Computed values

1. 1T-niobium disulfide: LDA (remark: doubtful: it includes the strain energy of another functional's geometry) ΔE relative to R3m 25.55 meV per atom